| compound | symmetry | theory | remark | ΔE<sub>f</sub> [eV atom⁻¹] |
|---|---|---|---|---|
| tetragonal TaTi<sub>3</sub>Mo<sub>2</sub>Pt<sub>2</sub> intermetallic | I4mm, No. 107 | r²SCAN | - | -0.6 |
| Rh2B | Pnma | vdW-DF-cx | doubtful: it includes the strain energy of another functional's geometry | -0.2 |
| monoclinic palladium gold tin arsenide (Pd<sub>3</sub>Au<sub>2</sub>SnAs<sub>2</sub>) | Cm, No. 8 | HSE | - | -0.3 |
| Y3Se2S2 | C2/m | MACE-MPA-0 (machine-learned potential) | - | -2.0 |